DFT results

Task: estimate the DFT-r2SCAN result for Zn_Ga at the As core of the 90° Shockley partial dislocation in gallium arsenide (GaAs) [F-43m] (Burgers vector 1/6⟨112⟩, line along ⟨110⟩, glide plane (111), core structure: glide set, with the double-period reconstruction, one defect per 16.0 Å of line).
Answer: nearest-neighbour distance of Zn in the bulk, charge state -1 2.43 Å and q_Löwdin(Zn), bulk, defect charge -1 1.26 e